First-principles data

| formula | system | functional | remark | result |
|---|---|---|---|---|
| rutile TiO2 with 1 Y for Ti and 1 P for Ti in 16 formula units | lowest arrangement found, stress-free, space group P1, the ideal rutile cell's axes a ≤ b | PBEsol | not checked against measurements; the rutile cell can't hold a distortion that may lower it | lattice constant a 4.645 Å; lattice constant b 4.667 Å; lattice constant c 2.963 Å; volume per formula unit 32.10 Å³; largest deviation of a cell angle from 90° 0.7 degrees |
| AlN with dual cation substitution by B (8.33%) and Gd (8.33%) in the layered-hexagonal (h-BN-type) phase, layers held planar | cell and ions relaxed to zero stress, single Al40B4Gd4N48 SQS cell | r2SCAN+rVV10 | not checked against measurements | lattice constant a 3.312 Å; lattice constant c 4.317 Å |
| AlN with dual cation substitution by Zn (16.7%) and Si (16.7%) in the layered-hexagonal (h-BN-type) phase, layers held planar | epitaxially strained to the (0001) plane of the wurtzite phase at -1% biaxial strain, single Al32Zn8Si8N48 SQS | PBEsol | not checked against measurements | lattice constant a 3.074 Å; lattice constant c 4.709 Å |
| perovskite-phase CaTiO3 with Ba occupying 6 of the Ca sites and Zr occupying 6 of the Ti sites in 8 formula units | stress-free P1 structure, one SQS configuration, axes of the pseudocubic cell with a ≤ b ≤ c | PBEsol | not checked against measurements | lattice constant a 4.084 Å; lattice constant b 4.096 Å; lattice constant c 4.131 Å; volume per formula unit 69.10 Å³ |
| polar o-phase HfO2 (Pca21, No. 29) with anion-site fractions of 3.12% N and 3.12% H | relaxed lattice, Hf32O60N2H2 simulation cell | HSE06 | not checked against measurements | lattice constant a 5.239 Å; lattice constant b 5.037 Å; lattice constant c 5.073 Å |
| Al0.75Sc0.25N with dual cation substitution by Mg (2.08%) and Zr (2.08%) in the layered-hexagonal (h-BN-type) phase, layers held planar | cell and ions relaxed to zero stress, single Al34Sc12ZrMgN48 SQS cell | LDA | not checked against measurements | lattice constant a 3.387 Å; lattice constant c 4.228 Å |
| cation-deficient rocksalt Zn0.67Mg0.33O with 4.17% Ce and 4.17% compensating vacancies on the cation sublattice | cell and ions relaxed to zero stress, single Zn28Mg16Ce2O48 SQS cell | PBEsol | not checked against measurements | lattice constant a 4.288 Å |
| Sc/H co-substituted polar orthorhombic HfO2, Sc at 6.25% of the cation sublattice and H at 3.12% of the anion sublattice | cell and ions relaxed to zero stress, single Hf30Sc2O62H2 SQS cell | PBEsol | not checked against measurements | lattice constant a 5.218 Å; lattice constant b 5.015 Å; lattice constant c 5.045 Å |